DFT results

With PBEsol, we obtain for Ti substituting for Mo in TaWMo2N4 in P-3m1 (1 in 8) an average DOS within approximately ±0.4 eV of the Fermi level of 0.329 states/eV per atom. With v2-sregTM, we obtain for 2H-niobium diselenide an average DOS within approximately ±0.4 eV of the Fermi level of 0.727 states/eV per atom. Calculations on Sc2Ni6B in No. 225 with r²SCAN+SOC (remark: doubtful: the average over energy may be far from the value at the Fermi level itself, and can even change the other way) yield an average DOS within approximately ±0.4 eV of the Fermi level of 0.467 states/eV per atom. Calculations on Si incorporated on the Al sublattice (Si_Al) (site 2 of 3) in InAl3N2P2 in No. 156 (1 in 12) with r2SCAN yield an average DOS within approximately ±0.4 eV of the Fermi level of 0.135 states/eV per atom. With vdW-DF-cx, we obtain for a neutral Se vacancy (site 3 of 4) in Ta2WSe4Te2 in P3m1 (36-atom cell) (remark: doubtful: the cells may differ in a second way, such as a distortion that only some of them made, so their differences needn't come from the stated change) an average DOS within approximately ±0.4 eV of the Fermi level of 0.458 states/eV per atom. With vdW-DF2, we obtain for Sr2IrGaO6 in No. 12 an average DOS within approximately ±0.4 eV of the Fermi level of 0.515 states/eV per atom, a spin polarization near the Fermi level of -17.93 % and a maximum local spin moment of 0.642 μB. With HSE06, we obtain for NiAs-type cobalt monoantimonide(11-20) surface (3.8 Å film) an average DOS within approximately ±0.4 eV of the Fermi level of 0.410 states/eV per atom, a spin polarization near the Fermi level of 40.82 % and a maximum local spin moment of 1.865 μB. Calculations on Sc3As2 in No. 62 with HSE06 yield an average DOS within approximately ±0.4 eV of the Fermi level of 0.514 states/eV per atom. With PBEsol, we obtain for a neutral Ti interstitial (Ti_i) in ScTi2VO6 in No. 146 (40-atom cell) an average DOS within approximately ±0.4 eV of the Fermi level of 0.444 states/eV per atom, a spin polarization near the Fermi level of -16.90 %, a net spin magnetic moment per cell of 4.425 μB and a maximum local spin moment of 1.556 μB. Calculations on TiW in No. 146 with WC yield an average DOS within approximately ±0.4 eV of the Fermi level of 1.080 states/eV per atom. With AM05, we obtain for AlTa2W5 in No. 6 an average DOS within approximately ±0.4 eV of the Fermi level of 0.640 states/eV per atom. Calculations on LaPt4Zn6 in No. 187 with N12 yield an average DOS within approximately ±0.4 eV of the Fermi level of 0.372 states/eV per atom.